When gaseous BiMe2(OMe) is calculated with PBE0-D3(BJ), the magnitude of the dipole moment is 2.05 D, the HOMO energy, E_HOMO is -7.05 eV, the theoretical HOMO–LUMO gap is 6.38 eV, the zero point energy is 295.4 kJ mol⁻¹, the standard molar entropy at 298 K is 403 J/(mol K) and the harmonic frequency of the mode with the highest IR intensity is 1113 cm⁻¹. We ran ωB97M-V without VV10//ωB97X-D3(BJ) on gaseous TeS2 (name: tellurium disulfide) and found that its magnitude of the dipole moment is 2.35 D. We ran scalar-relativistic r²SCAN on an isolated Ne⁰–K⁰ atom pair (most stable electronic state found, plus sign indicates excess positive charge on the K side) and found that its dipole moment with the atoms 0.4 Å apart is 0.31 D, its dipole moment with the atoms 0.45 Å apart is 0.24 D, its dipole moment with the atoms 0.5 Å apart is 1.01 D, its dipole moment with the atoms 0.6 Å apart is 1.33 D, its dipole moment with the atoms 0.7 Å apart is 1.75 D and its dipole moment with the atoms 0.8 Å apart is 1.97 D. When gaseous InI2 (name: indium diiodide) is calculated with ωB97M-V without VV10//ωB97X-D3(BJ), the magnitude of the dipole moment is 1.80 D. When an isolated Al⁰–Fe⁰ atom pair (most stable electronic state found, plus sign indicates excess positive charge on the Fe side) is calculated with scalar-relativistic r²SCAN, the dipole moment with the atoms 0.15 Å apart is -2.41 D, the dipole moment with the atoms 0.2 Å apart is -2.69 D, the dipole moment with the atoms 0.25 Å apart is -2.95 D, the dipole moment with the atoms 0.3 Å apart is 1.81 D, the dipole moment with the atoms 0.35 Å apart is 1.75 D and the dipole moment with the atoms 0.4 Å apart is 1.56 D. When gaseous SiF3(NCO) is calculated with PBE0-D3(BJ), the magnitude of the dipole moment is 0.21 D, the HOMO energy, E_HOMO is -9.92 eV, the theoretical HOMO–LUMO gap is 9.40 eV, the zero point energy is 62.6 kJ mol⁻¹, the standard molar entropy at 298 K is 358 J/(mol K) and the harmonic frequency of the mode with the highest IR intensity is 2439 cm⁻¹. We ran scalar-relativistic r²SCAN on an isolated Ba⁰–Pb⁰ atom pair (most stable electronic state found, plus sign indicates excess positive charge on the Pb side) and found that its dipole moment with the atoms 1.5 Å apart is -6.73 D, its dipole moment with the atoms 1.6 Å apart is -6.96 D, its dipole moment with the atoms 1.8 Å apart is -7.13 D, its dipole moment with the atoms 2 Å apart is -7.30 D, its dipole moment with the atoms 2.2 Å apart is -7.64 D and its dipole moment with the atoms 2.4 Å apart is -8.15 D. When gaseous InCl2I is calculated with PBE0-D3(BJ), the magnitude of the dipole moment is 1.28 D, the HOMO energy, E_HOMO is -8.32 eV, the theoretical HOMO–LUMO gap is 5.38 eV, the zero point energy is 7.2 kJ mol⁻¹, the standard molar entropy at 298 K is 362 J/(mol K) and the harmonic frequency of the mode with the highest IR intensity is 387 cm⁻¹. We ran PBE0-D3(BJ) on gaseous ZrBr2 (remark: a ground state's spin is unsure) and found that its magnitude of the dipole moment is 1.55 D, its HOMO energy, E_HOMO is -5.76 eV, its theoretical HOMO–LUMO gap is 2.90 eV, its zero point energy is 3.4 kJ mol⁻¹, its standard molar entropy at 298 K is 331 J/(mol K) and its harmonic frequency of the mode with the highest IR intensity is 307 cm⁻¹. We ran ωB97M-V without VV10//ωB97X-D3(BJ) on gaseous SnCl4(PMe3) (name: tetrachloro(trimethylphosphine)tin) and found that its magnitude of the dipole moment is 8.31 D. We ran rev-vdW-DF2 on gaseous Mo(C11H19N2)3(NMe2) (C11H19N2 has SMILES CC(C)(C)c1cc(C(C)(C)C)[n-]n1) (from the crystal with space group P-1, 2 formula units per primitive cell, an ordered model of a disordered crystal) and found that its net dipole moment is 2.90 D and its Mo-N bond length (avg.) is 2.164 angstrom. We ran ωB97X-D3(BJ) on gaseous Rh(Me-amd)(CO)2 (Me-amd: N,N'-dimethylacetamidinate) and found that its permanent electric dipole moment (μ) is 3.68 D. When an isolated Ni⁰–Xe⁰ atom pair (most stable electronic state found, plus sign indicates excess positive charge on the Xe side) is calculated with scalar-relativistic r²SCAN, the dipole moment with the atoms 0.3 Å apart is -0.85 D, the dipole moment with the atoms 0.35 Å apart is 0.44 D, the dipole moment with the atoms 0.4 Å apart is -0.92 D, the dipole moment with the atoms 0.45 Å apart is -0.18 D, the dipole moment with the atoms 0.5 Å apart is -0.40 D and the dipole moment with the atoms 0.6 Å apart is -0.91 D. When gaseous SiMeBr2 (name: dibromo(methyl)silicon) is calculated with ωB97M-V without VV10//ωB97X-D3(BJ), the magnitude of the dipole moment is 1.95 D. When gaseous AlH(NH2NH)(CH3) is calculated with ωB97X-D3(BJ), the permanent electric dipole moment (μ) is 2.83 D. When gaseous SbCl3(OMe2) is calculated with PBE0-D3(BJ), the magnitude of the dipole moment is 4.90 D, the HOMO energy, E_HOMO is -8.04 eV, the theoretical HOMO–LUMO gap is 6.37 eV, the zero point energy is 222.9 kJ mol⁻¹, the standard molar entropy at 298 K is 464 J/(mol K) and the harmonic frequency of the mode with the highest IR intensity is 340 cm⁻¹. When an isolated Lu⁰–W⁰ atom pair (most stable electronic state found, plus sign indicates excess positive charge on the W side) is calculated with scalar-relativistic r²SCAN, the dipole moment with the atoms 1.5 Å apart is -1.04 D, the dipole moment with the atoms 1.6 Å apart is -1.53 D, the dipole moment with the atoms 1.8 Å apart is -2.35 D, the dipole moment with the atoms 2 Å apart is -2.29 D and the dipole moment with the atoms 2.2 Å apart is -2.25 D. When gaseous [PbBr2]2 is calculated with PBE0-D3(BJ), the magnitude of the dipole moment is 3.53 D, the HOMO energy, E_HOMO is -7.63 eV, the theoretical HOMO–LUMO gap is 5.29 eV, the zero point energy is 7.6 kJ mol⁻¹, the standard molar entropy at 298 K is 492 J/(mol K) and the harmonic frequency of the mode with the highest IR intensity is 138 cm⁻¹. We ran ωB97M-V without VV10//ωB97X-D3(BJ) on gaseous SiF3I (name: trifluoroiodosilane) and found that its magnitude of the dipole moment is 1.22 D. When gaseous Mg(dmp)2 (dmp: 3-dimethylaminopropyl) is calculated with PBE0-D3(BJ), the magnitude of the dipole moment is 3.63 D, the HOMO energy, E_HOMO is -4.99 eV, the theoretical HOMO–LUMO gap is 4.63 eV, the zero point energy is 876.6 kJ mol⁻¹, the standard molar entropy at 298 K is 533 J/(mol K) and the harmonic frequency of the mode with the highest IR intensity is 2994 cm⁻¹. We ran ωB97M-V without VV10//ωB97X-D3(BJ) on gaseous LaBr2 (name: lanthanum dibromide) and found that its magnitude of the dipole moment is 5.09 D. We ran ωB97M-V without VV10//ωB97X-D3(BJ) on gaseous Hf(NEtMe)2 (name: bis(ethylmethylamido)hafnium) and found that its magnitude of the dipole moment is 1.20 D. We ran scalar-relativistic r²SCAN on an isolated Cr⁰–Zn⁰ atom pair (most stable electronic state found, plus sign indicates excess positive charge on the Zn side) and found that its dipole moment with the atoms 0.25 Å apart is 0.10 D, its dipole moment with the atoms 0.3 Å apart is 0.15 D, its dipole moment with the atoms 0.35 Å apart is -2.20 D, its dipole moment with the atoms 0.4 Å apart is -4.05 D, its dipole moment with the atoms 0.45 Å apart is -3.21 D and its dipole moment with the atoms 0.5 Å apart is -2.65 D. We ran PBE0-D3(BJ) on gaseous Si3H8 and found that its μ_D is 0.09 D, its HOMO eigenvalue is -8.02 eV, its theoretical HOMO-LUMO gap is 7.62 eV, its zero-point vibration energy is 173.0 kJ mol⁻¹ and its standard molar entropy at 298 K is 343 J/(mol K).